DFT results

| crystal | space group | system | theory | remark | magnetic moment per atom [μB per atom] |
|---|---|---|---|---|---|
| Ni$_5$AuIn$_2$ | I4/mmm | in the CoNi$_5$In$_2$ lattice | PBEsol+SOC | - | 0.1 |
| UFeGa | P$\bar{6}$2m | - | LDA | - | 0.0 |
| FeIr$_4$In$_3$ | P4/mmm | (001) in-plane biaxial strain of -2.4% | LDA | - | 0.5 |
| SrCoPdO$_6$ | P$\bar{3}$1m | [0001] axis strained uniaxially by +2% | WC | doubtful: a missing or small moment may come from starting with too little spin, or none | 0.2 |
| Nb3Co8Zn | P3m1 | - | SCAN+rVV10 | - | 0.8 |
| Pr$_2$Hf$_2$O$_5$S$_2$ | I4/mmm | in the Pr$_2$Ti$_2$O$_5$S$_2$ lattice | HSE06 | - | 0.4 |
| Fe$_5$Ni$_2$ | C2/m | - | r2SCAN | - | 2.2 |
| BaCu$_3$O$_4$ | Cmmm | [100] axis strained uniaxially by -1.5% | r2SCAN | doubtful: the run may have ended in a false, metastable or unconverged electronic or spin state | 0.0 |
| MnFe$_{14}$Si | Cmmm | uniaxial ε_[100] = +2.25%, ε$_⊥$ = 0 | PBEsol | - | 1.9 |
| Ti$_3$MoSe$_6$ | R$\bar{3}$ | in the Zr$_3$MoSe$_6$ lattice | r2SCAN | - | 0.4 |
| Fe$_2$TeS$_6$ | P4$_2$/mnm | pressure: 20 GPa | PBEsol | - | 0.2 |
| MnAl | Pm$\bar{3}$m | (110) in-plane biaxial strain of +0.5% | PBEsol | - | 0.9 |
| Co$_3$Ni | R$\bar{3}$m | - | AM05 | - | 1.4 |
| inverse trirutile WV$_2$O$_6$ | - | uniaxial ε_[100] = +1.5%, ε$_⊥$ = 0 | PBEsol | - | 0.4 |
| CdMnSSe | Pmm2 | - | PBE0 | - | 1.2 |
| NiGaGe$_2$O$_6$ | R3 | - | TM | - | 0.2 |
| Nb2Co8NiAl | P3m1 | - | TM | - | 0.6 |
| Zr$_2$FePd | P4/mmm | spiral order, spins rotating in 120° steps | WC | - | 0.0 |
| W$_2$TiVO$_8$ | Cmmm | - | r2SCAN | not the ground state | 0.2 |
| Fe7Ni | Pmmm | - | r2SCAN+rVV10 | - | 2.5 |
| PbTi$_2$NbO$_6$ | Fm$\bar{3}$m | pressure: 8 GPa | r2SCAN | doubtful: a missing or small moment may come from starting with too little spin, or none | 0.0 |
| Nb$_4$CrCN$_4$ | I4mm | - | PBEsol | doubtful | 0.2 |
| Ta$_4$Fe$_3$ | P6/mmm | - | PBEsol | - | 0.6 |
| Cr$_4$GaTe$_4$Se$_4$ | F$\bar{4}$3m | in the Mo$_4$GaTe$_4$Se$_4$ lattice | LDA | doubtful: the smearing may have much effect on the result | 0.1 |